1. tetragonal BaGePRh2 [I4mm]: PET-OMat-S (machine-learned potential) B0 75 GPa
2. orthorhombic MoPRh [Pnma]: HISS average DOS within approximately ±0.4 eV of the Fermi level 0.214 states/eV per atom
3. tetragonal AlRu4Ti3 [I4/mmm]: SOGGA average DOS within approximately ±0.2 eV of the Fermi level 0.407 states/eV per atom
4. tetragonal FeGaNi6 [P4/mmm], neutral Ni vacancy (V_Ni) (next to 4 Ga and 8 Ni), 32-atom cell: DFT-PBEsol average DOS within approximately ±0.4 eV of the Fermi level 0.850 states/eV per atom, DOS spin polarization near EF -31.61 %, net spin magnetic moment per cell 20.6 μB, maximum site-projected spin moment 2.782 μB
5. Ba2SrZn2Ga2 [R-3m], (11-20) surface, 6.7 Å film: DFT-r2SCAN work function Φ 2.7 eV
6. cubic C6Cs2FeN6Ni [Fm-3m], neutral antisite N on the C sublattice (N_C), 32-atom cell: DFT-r2SCAN mean radial displacement of the defect's first coordination shell (positive outward) 0.015 Å, maximum atomic displacement in the host lattice 0.218 Å
7. Ba2MgH6 [Fm-3m], Sb substituting for Mg, 1 in 8: WC net spin magnetic moment per cell 0.927 μB, maximum site-projected spin moment 0.206 μB
8. rhombohedral CrFe3Nb2 [R-3m], neutral Fe vacancy (V_Fe), 24-atom cell: DFT-r2SCAN (remark: doubtful) mean radial displacement of the defect's first coordination shell (positive outward) -0.039 Å, maximum atomic displacement in the host lattice 0.145 Å
9. (110) tetragonal NiRh4 surface [I4/m], 12.5 Å film: DFT-HSE06 work function Φ 4.7 eV
10. trigonal Ba2O2SeTeZn2 [P3m1], N replacing Se (N_Se), 1 in 4: DFT-PBEsol substitution energy E_sub 3.8 eV
11. trigonal Ag2Cu7 [P-31m], neutral Cu vacancy (V_Cu) (next to 6 Ag and 6 Cu), 27-atom cell: DFT-PBEsol average DOS within approximately ±0.4 eV of the Fermi level 0.283 states/eV per atom
12. monoclinic HfHgLi4 [C2/m]: DFT-HSE06 formation energy 0.1 eV per atom
13. triclinic Ag4AlGa3Se8 [P1]: DFT-HSE06 atomic volume 25 Å³ per atom
14. Ta5V5Si6 [Amm2]: DFT-HSE06 average DOS within approximately ±0.4 eV of the Fermi level 0.457 states/eV per atom
15. tetragonal Ba2F6Mg [I4/mmm]: DFT-PBEsol atomic volume 15 Å³ per atom
16. tetragonal As4Pd3Sr2Ti [P-4m2]: DFT-HSE06 average DOS within approximately ±0.4 eV of the Fermi level 0.326 states/eV per atom
17. Ge4SSe3 [P21], Ga substituting for Ge (site 4 of 4), 1 in 16: rVV10 substitution energy E_sub 0.2 eV
18. monoclinic Al5Cu2Ru3 [P2/m]: DFT (LDA) average DOS within approximately ±0.4 eV of the Fermi level 0.295 states/eV per atom
19. tetragonal MgNiP [P4/nmm]: PBEsol+DMFT highest long-lived on-site d-electron moment in the paramagnetic (PM) phase 0.088 μB, maximum equal-time d-shell moment 0.948 μB, quasiparticle mass enhancement 1.253
20. (10-10) hexagonal PtSc6Te2 surface [P-62m], 20.1 Å film: DFT-PBEsol average DOS within approximately ±0.2 eV of the Fermi level 1.177 states/eV per atom
21. monoclinic S2Sb5Se5 [C2/m]: DFT-PBEsol B0 36 GPa
22. Zr5Si3 [Fmmm], Ge substituting for Si (9-fold site), 1 in 12: MS1 average DOS within approximately ±0.4 eV of the Fermi level 0.912 states/eV per atom
23. orthorhombic NbNiTa [Fmmm]: DFT-HSE06 average DOS within approximately ±0.4 eV of the Fermi level 0.727 states/eV per atom
24. Nb2CrMn [P4/mmm], neutral Cr-on-Nb antisite, 32-atom cell, from the pure elements: vdW-DF-cx (remark: doubtful: it includes the strain energy of another functional's geometry) formation enthalpy 0.8 eV
25. (110) cubic CrCs2I6In surface [Fm-3m], 8.3 Å film: DFT-HSE06 (remark: not the ground state) E_vac − E_VBM 6.3 eV
26. rhombohedral Al5GaInP7 [R3m], neutral P vacancy (V_P) (site 4 of 7), 42-atom cell: DFT-r2SCAN maximum site-projected spin moment 0.104 μB
27. trigonal C2Ga2NbZr3 [P3m1]: DFT-r2SCAN calculated E_gap 0.0 eV
28. (10-10) hexagonal Al3Ir2NiY3 surface [P-62m], 17.9 Å film: DFT-r2SCAN E_surf 1.6 J/m^2
29. orthorhombic Ge3Pd2Sc2 [Cmcm]: DFT-PBEsol B0 124 GPa
30. orthorhombic AlIrLa [Pnma]: DFT-PBEsol formation energy -0.8 eV per atom
31. Zr5GaSn2 [I4/mcm], (100) surface, 11.1 Å film: DFT-r2SCAN mean distance to the closest neighbouring atom 2.843 Å, film thickness (nucleus to nucleus) 9.826 Å, minimum distance between any two atoms 2.761 Å
32. monoclinic Cd2Mg3O8Zn3 [Cm], S replacing O (S_O) (site 4 of 8), 1 in 16: DFT (LDA) (remark: doubtful: it includes the strain energy of another functional's geometry) substitution energy E_sub 3.5 eV